Computed values

Calculations on gaseous IF⁺ (doublet, cation of: iodine monofluoride) with ωB97X-D3(BJ) yield an internuclear separation R(I–F) of 1.831 Å.
With ωB97X-D3(BJ), we obtain for gaseous IF6 (name: iodine hexafluoride) a distance from the iodine centre to a ligand fluorine atom of 1.888 Å, a smallest angle subtended at iodine by two bonded fluorine atoms of 90 deg and a largest F–I–F bond angle of 180 deg.